DFT results

| Compound | Space group | Method | Result | experiment |
|---|---|---|---|---|
| tetragonal WO3 | No. 130 | r2SCAN+D4 | mass per unit volume 7.19 g/cm^3; energy relative to competing phases 7 meV/atom | WO3 (P21/c): density = 7.29 g/cm³ (298 K) |
| BaCrTeSe | No. 11 | PBE | mass per unit volume 5.18 g/cm^3; energy relative to competing phases 120 meV/atom; cohesive energy of the solid 3.77 eV/atom | - |
| full-Heusler LiPd2Si | - | PBE | mass per unit volume 7.81 g/cm^3; energy relative to competing phases -63 meV/atom; cohesive energy of the solid 4.09 eV/atom; DOS at EF 0.42 per eV per atom | - |
| AgS4 | No. 5 | PBE | mass per unit volume 2.66 g/cm^3; cohesive energy of the solid 2.92 eV/atom | - |